formula  space group  method  result
Ti4AgGa5  P4/mmm  r²SCAN  stiffness coefficient c11 211 GPa; stiffness coefficient c12 57.5 GPa; stiffness coefficient c13 95.2 GPa; stiffness coefficient c33 170 GPa; stiffness coefficient c44 71.4 GPa; stiffness coefficient c66 54.1 GPa
Hf3RuAl3Ge2  P-62m  r²SCAN  stiffness coefficient c11 213 GPa; stiffness coefficient c12 104 GPa; stiffness coefficient c13 104 GPa; stiffness coefficient c33 245 GPa; stiffness coefficient c44 95.7 GPa
K2H7P3O9  P-1  r²SCAN  stiffness coefficient c11 43.1 GPa; stiffness coefficient c12 13.7 GPa; stiffness coefficient c13 14.4 GPa; stiffness coefficient c22 25.7 GPa; stiffness coefficient c23 15.3 GPa; stiffness coefficient c33 34.2 GPa
La3Rh4Si4  Immm  r²SCAN  stiffness coefficient c44 48.4 GPa; stiffness coefficient c55 47.4 GPa; stiffness coefficient c66 69.1 GPa